First-principles data

| compound | space group | system | theory | remark | result | experimental value |
|---|---|---|---|---|---|---|
| Pb2SSe | R-3m | - | r2SCAN+rVV10 | without LO-TO splitting | top zone-centre optical mode 194 cm^-1 | - |
| SrTiO3 | Pm-3m | on the lattice of SrNbO3 | MACE-MPA-0 (machine-learned potential) | - | longitudinal acoustic velocity (polycrystalline average) 6.894 km/s; speed of sound (shear waves, polycrystal) 4.158 km/s; Debye temperature from elastic constants 573.8 K | unstrained SrTiO3 (Pm-3m): Debye temperature = 490 K; unstrained SrTiO3 (perovskite, Pm-3m): longitudinal speed of sound = 8.029 km/s (298 K, Hill average of single-crystal elastic constants, ultrasonic pulse), transverse speed of sound = 4.778 km/s (298 K, Hill average of single-crystal elastic constants, ultrasonic pulse) |